Simulation summary

r²SCAN+rVV10 run on amorphous InGaZnO4 with 6.9 OH per nm², Si atom (in H8NSi3; bonded to 3 H and N; one of 2 alike) of reacted trisilylamine (split into H8NSi3 (on O) and H (on Ga)), coverage 0.86 per nm² (remark: one small patch, and a learned potential made the glass; the surface is metastable, as it has a lower form; other products may be lower) finished: shortest Si–H bond length = 1.48 angstrom, longest Si–H bond length = 1.49 angstrom, d_Si-N = 1.74 angstrom, height above the topmost non-hydrogen atom of the adsorbate-free surface = 2.0 angstrom
r²SCAN+rVV10 run on pristine α-Al2O3(0001), Si atom (in SiH3; bonded to 3 H, and to O of the surface) of reacted SiH4 (split into SiH3 (on Al and O) and H (on Al)), coverage 0.73 per nm² (remark: other products may be lower) finished: shortest Si–H bond length = 1.47 angstrom, longest Si–H bond length = 1.61 angstrom, length of the Si-O bond to the substrate = 1.70 angstrom, height above the topmost non-hydrogen atom of the adsorbate-free surface = 1.8 angstrom
r²SCAN+rVV10 run on bare, unpassivated NiSi(010) (space group No. 62, Pnma setting, b shortest), Si atom (bonded to 3 H and N, and to 2 Ni of the surface) of intact adsorbed trisilylamine, coverage 0.89 per nm² (remark: the thin slab distorts; the surface is metastable, as it has a lower form; partly dissociated, with a bond stretched by over 18%; at best metastable, as a reacted form is lower) finished: shortest Si–H bond length = 1.48 angstrom, longest Si–H bond length = 1.70 angstrom, d_Si-N = 1.86 angstrom, shortest Si–Ni_surf bond distance = 2.21 angstrom, max. Si-Ni bond length (adsorbate-substrate) = 2.31 angstrom, height above the topmost non-hydrogen atom of the adsorbate-free surface = 2.0 angstrom
r²SCAN+rVV10 run on β-Si3N4(0001) (6.0 NH2/nm², 6.0 NH/nm²), Si atom (in ClH7HfN3Si; bonded to 2 H, 2 N and Cl) of the adsorbed product of the step Hf-N-H* + SiH2Cl2 → Hf-N-SiH2Cl* + HCl (earlier: HfCl4 binds at N-H and loses Cl as HCl, then NH3 replaces the grafted group's Cl with NH2, releasing HCl (three times)), coverage 0.67 per nm² (remark: the product may have lower forms) finished: shortest Si–H bond length = 1.48 angstrom, longest Si–H bond length = 1.49 angstrom, shortest Si–N bond length = 1.72 angstrom, longest Si–N bond length = 1.98 angstrom, d_Si-Cl = 2.36 angstrom, height above the topmost non-hydrogen atom of the adsorbate-free surface = 3.0 angstrom
r²SCAN+rVV10 run on α-cristobalite SiO2 (101) with silanol number αOH = 4.9 nm⁻² (single silanols), Si atom (in H3O3Si; bonded to 2 H and O, and to O of the surface) of the adsorbed product of the step O-SiH3* + O3 → O-SiH2(OOOH)* (earlier: SiH3(NiPr2) binds at O-H and loses NiPr2 as HNiPr2), coverage 0.61 per nm² (remark: the product may have lower forms) finished: shortest Si–H bond length = 1.47 angstrom, longest Si–H bond length = 1.48 angstrom, d_Si-O = 1.67 angstrom, length of the Si-O bond to the substrate = 1.63 angstrom, height above the topmost non-hydrogen atom of the adsorbate-free surface = 1.2 angstrom
r²SCAN+rVV10 run on bare monoclinic ZrO2(-111), Si atom (in SiH3; bonded to 3 H, and to O of the surface) of reacted SiH4 (split into SiH3 (on O) and H (on Zr)), coverage 0.75 per nm² (remark: other products may be lower) finished: shortest Si–H bond length = 1.48 angstrom, longest Si–H bond length = 1.50 angstrom, length of the Si-O bond to the substrate = 1.65 angstrom, height above the topmost non-hydrogen atom of the adsorbate-free surface = 1.6 angstrom